Simulation summary

With LAK on r2SCAN geometries, we obtain for an In atom (neighbours O at 2.14, 2.17, 2.18, 2.22, 2.28 and 2.36 Å; nearest metal Zn at 3.12 Å; 5.7 Å from the defect) at an O vacancy (charge +1; the missing O was bonded to 3 In and 1 Ga; nearest metals In at 2.0 Å, In at 2.1 Å, In at 2.4 Å, Ga at 2.4 Å and Ga at 2.9 Å) in a-InGaZnO4 (remark: a learned potential made the glass; this form is never the stable one in HSE06) a net s spin on the atom (in its PAW sphere) of 0.002 electrons, a net p spin on the atom (in its PAW sphere) of 0.002 electrons and a net d spin on the atom (in its PAW sphere) of 0.001 electrons.

With LAK on r2SCAN geometries, we obtain for a Ga atom (neighbours O at 1.85, 1.89, 1.95 and 2.32 Å; nearest metal Ga at 2.89 Å; 2.04 Å from the defect) with the most spin in its sphere at an O vacancy holding one H (charge 0; as H on metal; the missing O was bonded to 3 Ga; nearest metals Ga at 1.6 Å, Ga at 2.0 Å, Ga at 2.1 Å, Ga at 3.3 Å and Ga at 3.4 Å) in amorphous Ga2O3 (remark: a learned potential made the glass; this form is never the stable one in HSE06) a net s spin on the atom (in its PAW sphere) of 0.094 electrons, a net p spin on the atom (in its PAW sphere) of 0.084 electrons and a net d spin on the atom (in its PAW sphere) of 0.012 electrons.

Calculations on an O atom (neighbours Ga at 1.86 Å (which has 4 O), Zn at 1.99 Å (3 O), Zn at 2.00 Å (4 O), Zn at 2.03 Å (3 O); 2.91 Å from the defect) at an O vacancy (charge +1; the missing O was bonded to 4 Zn; nearest metals Zn at 1.8 Å, Zn at 2.2 Å, Zn at 2.2 Å, Zn at 2.5 Å and Zn at 3.3 Å) in a-Ga-Zn-O (cation ratio Ga:Zn = 1:2) with HSE06 on r2SCAN geometries (remark: a learned potential made the glass; it may ionize in a larger cell; this form is never the stable one in HSE06) yield a net s spin on the atom (in its PAW sphere) of 0.016 electrons and a net p spin on the atom (in its PAW sphere) of 0.035 electrons.